First-principles data

Crystal  Space group  Theory  Mean separation ⟨d⟩ between sulfur and its 2 closest neighbors [angstrom]  Mean separation ⟨d⟩ between selenium and its 2 closest neighbors [angstrom]
Ag2 S3 Se2 Sr2 Zr1  C2/m, No. 12  HSE06  2.581  2.647